Calculated properties

According to RPBE, Cl replacing Ni at the (111) twin boundary in NiSi with the MnP structure (solute concentration at the boundary of 1 atom/1.14 nm²) (remark: not checked against measurements) has a solute segregation energy to the energetically preferred site from a substitutional site in bulk NiSi (negative if bound) of -1.61 eV.